Calculated properties

monoclinic zirconium oxide in P21/c, Tc_Zr center, spin-polarized, total moment 2 μB at charge state -3 and 1 μB at charge state -4, not the lowest-energy structure but a metastable one at charge state -4 / r2SCAN meta-GGA (remark: one charge is never the lowest (negative U); the spin is unsure; one charge would lose its carrier to a band; the host also self-traps holes; such values missed their lab check) / emission bandwidth at 0 K for hole capture by a center of charge -4: 0.48 eV
diamond cubic silicon in Fd-3m, complex formed by substitutional Au and vanadium at an interstitial site, total magnetic moment 1 μB for q = +1 and 2 μB for q = 0 / HISS (remark: may be a broken-symmetry spin state; such values missed their lab check) / emission bandwidth at 0 K for hole capture by a center of charge 0: 0.11 eV
4H-silicon carbide, P_Si–V_C complex, hexagonal (h) Si site and quasicubic (k) C site, spin moment 0 μB (q = +3) and 1 μB (q = +2), metastable at q = +2 / HSE06 hybrid DFT (remark: the pair isn't bound at some charges; such values missed their lab check) / luminescence band width at 0 K for capture of an electron by the defect with charge +3: 0.36 eV
monoclinic hafnium dioxide in P21/c, C_O–La_Hf complex, oxygen site having 3 hafnium neighbours, mean distance 2.08 Å, excess of spin-up over spin-down worth 0 μB at charge +3 and 1 μB at charge +2 / HISS (remark: it has rearranged away from the named sites; the host also self-traps holes; such values missed their lab check) / emission bandwidth at 0 K for hole capture by a center of charge +2: 0.66 eV